With r²SCAN+rVV10, we obtain for a single Mn adatom on Pt(111) under 3% of biaxial compression a distance to the nearest Pt atom (at the easiest hop's saddle) of 2.45 Å, a height above the clean surface's outermost atom (at the easiest hop's saddle) of 1.99 Å, a Bader charge (at the easiest hop's saddle) of 0.96 e and a magnitude of its Hirshfeld spin moment (at the easiest hop's saddle) of 4.63 μB.